{"compound": "monoclinic V₂SiO₄", "space_group": "#12", "method": "r²SCAN+U", "crystal density [g/cc]": 4.68}